Calculated properties

| compound | system | functional | remark | result |
|---|---|---|---|---|
| reaction SiCl* + H* → HCl* + Si* on Ru/Si-terminated CsCl-type RuSi(110) | - | harmonic transition-state theory on rev-vdW-DF2 | this method missed its lab check on barriers | base-10 logarithm of the per-site forward rate constant in s⁻¹ at 200 °C and unit coverages -2.9; base-10 logarithm of the per-site forward rate constant in s⁻¹ at 300 °C and unit coverages -0.1; base-10 logarithm of the per-site forward rate constant in s⁻¹ at 400 °C and unit coverages 1.8; log10 of the reverse rate constant in s⁻¹ at 300 °C, per site at unit coverages 11.8 |
| the reaction Hf(NH)Cl4* + H* → Hf(NH)Cl3* + HCl* on Hf/N-terminated HfN(100) | - | harmonic transition-state theory on optB88-vdW//rev-vdW-DF2 | the same calculation in rev-vdW-DF2 missed its lab check on barriers; the program warned about an electronic state; only an estimate, as no saddle converged; a reactant or product has no intact minimum | base-10 logarithm of the per-site forward rate constant in s⁻¹ at 200 °C and unit coverages -17.3; base-10 logarithm of the per-site forward rate constant in s⁻¹ at 300 °C and unit coverages -11.9; base-10 logarithm of the per-site forward rate constant in s⁻¹ at 400 °C and unit coverages -8.1 |
| the reaction SiCH3* + H* → CH4* + Si* on Ru(0001) | - | harmonic transition-state theory on r²SCAN+rVV10//rev-vdW-DF2 | the same calculation in rev-vdW-DF2 missed its lab check on barriers; only an estimate, as no saddle converged | base-10 logarithm of the per-site forward rate constant in s⁻¹ at 200 °C and unit coverages -11.5; base-10 logarithm of the per-site forward rate constant in s⁻¹ at 300 °C and unit coverages -7.1; base-10 logarithm of the per-site forward rate constant in s⁻¹ at 400 °C and unit coverages -4.0; log10 of the reverse rate constant in s⁻¹ at 300 °C, per site at unit coverages -0.4 |
| Al(C2H5)3* + RhCl3* -> Al(C2H5)3Cl* + RhCl2* on Al/Rh-terminated RhAl (110) | - | harmonic transition-state theory on RPBE//rev-vdW-DF2 | only an estimate, as no saddle converged | base-10 logarithm of the per-site forward rate constant in s⁻¹ at 200 °C and unit coverages 3.2; base-10 logarithm of the per-site forward rate constant in s⁻¹ at 300 °C and unit coverages 4.6; base-10 logarithm of the per-site forward rate constant in s⁻¹ at 400 °C and unit coverages 5.5; log10 of the reverse rate constant in s⁻¹ at 300 °C, per site at unit coverages -2.1 |
| SiHOC(CH3)(CHC(CH3)(O))* → SiOC(CH3)(CHC(CH3)(O))* + H* on Si-terminated NiSi2(111) | - | harmonic transition-state theory on r²SCAN+rVV10//rev-vdW-DF2 | the same calculation in rev-vdW-DF2 missed its lab check on barriers | decadic logarithm of the forward rate coefficient in s⁻¹ at 200 °C 5.2; decadic logarithm of the forward rate coefficient in s⁻¹ at 300 °C 6.7; decadic logarithm of the forward rate coefficient in s⁻¹ at 400 °C 7.7; log10 of the reverse rate constant in s⁻¹ at 300 °C, per site at unit coverages 8.1 |
| COH(ads) → OH(ads) + C(ads) on Ir(211) | - | harmonic transition-state theory on rev-vdW-DF2 | this method missed its lab check on barriers | decadic logarithm of the forward rate coefficient in s⁻¹ at 200 °C -0.6; decadic logarithm of the forward rate coefficient in s⁻¹ at 300 °C 1.7; decadic logarithm of the forward rate coefficient in s⁻¹ at 400 °C 3.4; log10 of the reverse rate constant in s⁻¹ at 300 °C, per site at unit coverages 1.1 |
| reaction Ti(N(CH3)2)3(Cp)* → Ti(N(CH3)2)3* + (Cp)* on Si-terminated TiSi(210) (axes b < c < a) | - | harmonic transition-state theory on optB88-vdW//rev-vdW-DF2 | the same calculation in rev-vdW-DF2 missed its lab check on barriers | decadic logarithm of the forward rate coefficient in s⁻¹ at 200 °C 5.4; decadic logarithm of the forward rate coefficient in s⁻¹ at 300 °C 6.6; decadic logarithm of the forward rate coefficient in s⁻¹ at 400 °C 7.5; log10 of the reverse rate constant in s⁻¹ at 300 °C, per site at unit coverages -5.4; log10 of the reaction probability per gas-surface collision at 300 °C -1.5 |
| the reaction WHF5* + H* → WF5* + H2* on W(110) | - | harmonic transition-state theory on RPBE//rev-vdW-DF2 | only an estimate, as no saddle converged | base-10 logarithm of the per-site forward rate constant in s⁻¹ at 200 °C and unit coverages 7.1; base-10 logarithm of the per-site forward rate constant in s⁻¹ at 300 °C and unit coverages 8.3; base-10 logarithm of the per-site forward rate constant in s⁻¹ at 400 °C and unit coverages 9.1; log10 of the reverse rate constant in s⁻¹ at 300 °C, per site at unit coverages 5.0 |
| reaction Mo((CH3)3CN)2(N(CH3)2)2(NH2)* + H* → Mo((CH3)3CN)2(N(CH3)2)(NH2)* + HN(CH3)2* on Mo/N-terminated β-Mo2N(001) | - | harmonic transition-state theory on r²SCAN+rVV10//rev-vdW-DF2 | the same calculation in rev-vdW-DF2 missed its lab check on barriers | base-10 logarithm of the per-site forward rate constant in s⁻¹ at 200 °C and unit coverages -1.2; base-10 logarithm of the per-site forward rate constant in s⁻¹ at 300 °C and unit coverages 1.4; base-10 logarithm of the per-site forward rate constant in s⁻¹ at 400 °C and unit coverages 3.2; log10 of the reverse rate constant in s⁻¹ at 300 °C, per site at unit coverages -13.7 |
| the reaction SiOC(CH3)(CHC(CH3)(O))* → acac* + Si* on Ni/Si-terminated NiSi(010) (axes b < a < c) | acac: acetylacetonate | harmonic transition-state theory on optB88-vdW//rev-vdW-DF2 | the same calculation in rev-vdW-DF2 missed its lab check on barriers | decadic logarithm of the forward rate coefficient in s⁻¹ at 200 °C 2.7; decadic logarithm of the forward rate coefficient in s⁻¹ at 300 °C 4.5; decadic logarithm of the forward rate coefficient in s⁻¹ at 400 °C 5.8; log10 of the reverse rate constant in s⁻¹ at 300 °C, per site at unit coverages 1.5 |
| the reaction SiCl2OH* → SiCl2* + OH* on Mo/Si-terminated tetragonal MoSi2(110) | - | harmonic transition-state theory on rev-vdW-DF2 | this method missed its lab check on barriers | decadic logarithm of the forward rate coefficient in s⁻¹ at 200 °C 5.3; decadic logarithm of the forward rate coefficient in s⁻¹ at 300 °C 6.6; decadic logarithm of the forward rate coefficient in s⁻¹ at 400 °C 7.4; log10 of the reverse rate constant in s⁻¹ at 300 °C, per site at unit coverages 11.7 |
| MoO2Cl2(ads) → MoOCl2(ads) + O(ads) on Si-terminated Mo5Si3(110) | - | harmonic transition-state theory on optB88-vdW//rev-vdW-DF2 | the same calculation in rev-vdW-DF2 missed its lab check on barriers; the saddle has no imaginary mode on a rigid slab; the barrier may be too low, as DFT didn't follow the whole path; it probably has a faster way to split | decadic logarithm of the forward rate coefficient in s⁻¹ at 200 °C 11.1; decadic logarithm of the forward rate coefficient in s⁻¹ at 300 °C 11.5; decadic logarithm of the forward rate coefficient in s⁻¹ at 400 °C 11.7; log10 of the reverse rate constant in s⁻¹ at 300 °C, per site at unit coverages 2.5; log10 of the reaction probability per gas-surface collision at 300 °C 0.0 |
| the reaction CH3N(CH3)NH* → N(CH3)2* + NH* on N/Ti-terminated TiN(100) | - | harmonic transition-state theory on rev-vdW-DF2 | this method missed its lab check on barriers | decadic logarithm of the forward rate coefficient in s⁻¹ at 200 °C 4.0; decadic logarithm of the forward rate coefficient in s⁻¹ at 300 °C 5.7; decadic logarithm of the forward rate coefficient in s⁻¹ at 400 °C 6.9; log10 of the reverse rate constant in s⁻¹ at 300 °C, per site at unit coverages 0.0 |
| the reaction CH2CHCH2* → CH2CCH2* + H* on Al-terminated θ-CuAl2(001) | - | harmonic transition-state theory on RPBE//rev-vdW-DF2 | - | decadic logarithm of the forward rate coefficient in s⁻¹ at 200 °C -0.9; decadic logarithm of the forward rate coefficient in s⁻¹ at 300 °C 1.6; decadic logarithm of the forward rate coefficient in s⁻¹ at 400 °C 3.4; log10 of the reverse rate constant in s⁻¹ at 300 °C, per site at unit coverages 3.6 |
| reaction Mo(CH3NCH2)(N(CH3)2)3* → Mo(N(CH3)2)3* + CH3NCH2* on Mo(111) | - | harmonic transition-state theory on rev-vdW-DF2 | this method missed its lab check on barriers | decadic logarithm of the forward rate coefficient in s⁻¹ at 200 °C 12.4; decadic logarithm of the forward rate coefficient in s⁻¹ at 300 °C 12.5; decadic logarithm of the forward rate coefficient in s⁻¹ at 400 °C 12.5; log10 of the reverse rate constant in s⁻¹ at 300 °C, per site at unit coverages -9.2 |
| Ir(CH2CHCH2)(CH2CHCH)(a) → Ir(CH2CHCH2)(a) + CH2CHCH(a), IrAl(110), Al/Ir termination | - | harmonic transition-state theory on optB88-vdW//rev-vdW-DF2 | the same calculation in rev-vdW-DF2 missed its lab check on barriers | decadic logarithm of the forward rate coefficient in s⁻¹ at 200 °C 1.5; decadic logarithm of the forward rate coefficient in s⁻¹ at 300 °C 3.7; decadic logarithm of the forward rate coefficient in s⁻¹ at 400 °C 5.2; log10 of the reverse rate constant in s⁻¹ at 300 °C, per site at unit coverages 10.0 |
| dissociation of adsorbed ScBr3 into adsorbed ScBr2 and Br on the Al/Sc-terminated Al3Sc(111) surface | - | harmonic transition-state theory on rev-vdW-DF2 | this method missed its lab check on barriers | decadic logarithm of the forward rate coefficient in s⁻¹ at 200 °C 4.1; decadic logarithm of the forward rate coefficient in s⁻¹ at 300 °C 5.6; decadic logarithm of the forward rate coefficient in s⁻¹ at 400 °C 6.6; log10 of the reverse rate constant in s⁻¹ at 300 °C, per site at unit coverages 11.1; log10 of the reaction probability per gas-surface collision at 300 °C 0.0 |
| *SiH2OC(CF3)(CHC(CF3)(O)) dissociation to *hfac + *SiH2 on Cu(111) | hfac: hexafluoroacetylacetonate | harmonic transition-state theory on rev-vdW-DF2 | this method missed its lab check on barriers | decadic logarithm of the forward rate coefficient in s⁻¹ at 200 °C 6.4; decadic logarithm of the forward rate coefficient in s⁻¹ at 300 °C 7.5; decadic logarithm of the forward rate coefficient in s⁻¹ at 400 °C 8.3; log10 of the reverse rate constant in s⁻¹ at 300 °C, per site at unit coverages 11.9 |
| the reaction CH3N(CH2)CHCHN(CH2)CH2* → CH3N(CH)CHCHN(CH2)CH2* + H* on Ni-terminated δ-Ni2Si(100) (axes b < a < c) | - | harmonic transition-state theory on RPBE//rev-vdW-DF2 | - | decadic logarithm of the forward rate coefficient in s⁻¹ at 200 °C 3.2; decadic logarithm of the forward rate coefficient in s⁻¹ at 300 °C 4.9; decadic logarithm of the forward rate coefficient in s⁻¹ at 400 °C 6.1; log10 of the reverse rate constant in s⁻¹ at 300 °C, per site at unit coverages 7.4 |
| reaction Co(EtCp)* + H* → Co* + EtCpH* on Co(0001) | EtCpH: 1-ethylcyclopentadiene | harmonic transition-state theory on rev-vdW-DF2 | this method missed its lab check on barriers; only an estimate, as no saddle converged | base-10 logarithm of the per-site forward rate constant in s⁻¹ at 200 °C and unit coverages -9.2; base-10 logarithm of the per-site forward rate constant in s⁻¹ at 300 °C and unit coverages -5.5; base-10 logarithm of the per-site forward rate constant in s⁻¹ at 400 °C and unit coverages -2.8; log10 of the reverse rate constant in s⁻¹ at 300 °C, per site at unit coverages 2.6 |
| decomposition of surface-bound cyclo[CH(SiCl2)CHCHCHCH] to surface cyclopentadienyl and surface SiCl2 on TaSi2(10-12) terminated by Si | - | harmonic transition-state theory on optB88-vdW//rev-vdW-DF2 | the same calculation in rev-vdW-DF2 missed its lab check on barriers; no saddle was found on the path | decadic logarithm of the forward rate coefficient in s⁻¹ at 200 °C 5.7; decadic logarithm of the forward rate coefficient in s⁻¹ at 300 °C 7.3; decadic logarithm of the forward rate coefficient in s⁻¹ at 400 °C 8.5; log10 of the reverse rate constant in s⁻¹ at 300 °C, per site at unit coverages 9.1 |
| decomposition of adsorbed Al(CH3CH(CH2)CH3)2Cl to adsorbed Al(CH3CH(CH2)CH3)2 and adsorbed Cl on NiAl(110) terminated by both Al and Ni | - | harmonic transition-state theory on r²SCAN+rVV10//rev-vdW-DF2 | the same calculation in rev-vdW-DF2 missed its lab check on barriers; the saddle has no imaginary mode on a rigid slab | decadic logarithm of the forward rate coefficient in s⁻¹ at 200 °C 10.8; decadic logarithm of the forward rate coefficient in s⁻¹ at 300 °C 11.1; decadic logarithm of the forward rate coefficient in s⁻¹ at 400 °C 11.4; log10 of the reverse rate constant in s⁻¹ at 300 °C, per site at unit coverages 11.0; log10 of the reaction probability per gas-surface collision at 300 °C 0.0 |
| the reaction SiCl2I2* → SiClI2* + Cl* on Si-terminated Mo3Si(110) | - | harmonic transition-state theory on r²SCAN+rVV10//rev-vdW-DF2 | the same calculation in rev-vdW-DF2 missed its lab check on barriers; the barrier may be too low, as DFT didn't follow the whole path | decadic logarithm of the forward rate coefficient in s⁻¹ at 200 °C 7.4; decadic logarithm of the forward rate coefficient in s⁻¹ at 300 °C 8.3; decadic logarithm of the forward rate coefficient in s⁻¹ at 400 °C 8.9; log10 of the reverse rate constant in s⁻¹ at 300 °C, per site at unit coverages 4.8; log10 of the reaction probability per gas-surface collision at 300 °C 0.0 |
| TaN(10-11) surface reaction Ta(NH)F5* → Ta(NH)F4* + F* (ε phase, N-terminated slab) | - | harmonic transition-state theory on rev-vdW-DF2 | this method missed its lab check on barriers; the barrier may be far too high, as the path may not begin at the reactant's lowest pose | decadic logarithm of the forward rate coefficient in s⁻¹ at 200 °C 7.6; decadic logarithm of the forward rate coefficient in s⁻¹ at 300 °C 8.5; decadic logarithm of the forward rate coefficient in s⁻¹ at 400 °C 9.2; log10 of the reverse rate constant in s⁻¹ at 300 °C, per site at unit coverages -2.7 |